Within r2SCAN+rVV10, a slab model of the monoclinic HfO$_2$ (100) surface (P21/c, free-standing, 6 cation layers) (with 4 H2O taken up on each face per 27 Å² cell) (remark: not checked against measurements) is found to have an ECN of cation layer 1 from each surface, averaged over the two sides of 6.8, an ECN of cation layer 2 from each surface, averaged over the two sides of 6.8 and an ECN of cation layer 3 from each surface, averaged over the two sides of 6.8.

Within r2SCAN+rVV10, a free-standing (010) film of 12 cation layers cut from polar orthorhombic (Pca21) ZrO2 (polar axis c, bare) (remark: not checked against measurements) is found to have an ECN of cation layer 1 from each surface, averaged over the two sides of 5.4, an ECN of cation layer 2 from each surface, averaged over the two sides of 6.8, an ECN of cation layer 3 from each surface, averaged over the two sides of 6.8, an ECN of cation layer 4 from each surface, averaged over the two sides of 6.8, an ECN of cation layer 5 from each surface, averaged over the two sides of 6.8 and an ECN of cation layer 6 from each surface, averaged over the two sides of 6.8.

Within r2SCAN+rVV10, a slab model of the monoclinic Hf$_{0.5}$Zr$_{0.5}$O$_2$ (010) surface (P21/c, free-standing, 6 cation layers) (Hf and Zr in alternate planes, with 2 × (O replaced by 2 F) on each face per 27 Å² cell) (remark: not checked against measurements) is found to have an ECN of cation layer 1 from each surface, averaged over the two sides of 6.5, an ECN of cation layer 2 from each surface, averaged over the two sides of 6.7 and an ECN of cation layer 3 from each surface, averaged over the two sides of 6.7.